First-principles data

Crystal  Symmetry  System  Theory  Closest manganese–tellurium distance, charge state 0 [Å]  Mn dopant offset from the lattice site at q = 0 [Å]
α-GeTe  R3m, rhombohedral  manganese dopant on a germanium site  DD-RSH-CAM  2.90  0.14